Task: estimate the r²SCAN with HSE06 band edges result for a vanadium substitutional on Y in rhombohedral yttrium oxyfluoride [R-3m] (remark: such peaks were too low in GaN; this method missed its lab check on levels).
Answer: luminescence peak if a centre of charge +1 captures an electron radiatively 1.94 eV

Q: What does r²SCAN with HSE06 band edges give for Fe_Al in ordered Ga0.875Al0.125As [F-43m] (an ordered alloy) (remark: such peaks were too low in GaN; this method missed its lab check on levels)?
A: The luminescence peak if a centre of charge 0 captures an electron radiatively is 0.67 eV.

Q: What does r²SCAN with HSE06 band edges give for Re_Ga in ordered Ga0.75Al0.25P [P-43m] (an ordered alloy) (remark: such peaks were too low in GaN)?
A: The luminescence peak if a centre of charge +1 captures an electron radiatively is 1.55 eV.

Q: What does r²SCAN with HSE06 band edges give for Ti_Al in ordered AlSb0.125As0.875 [F-43m] (an ordered alloy, on the 16e site with 4 As neighbours at a mean 2.48 Å) (remark: such peaks were too low in GaN; this method missed its lab check on levels)?
A: The luminescence peak if a centre of charge +1 captures an electron radiatively is 0.82 eV.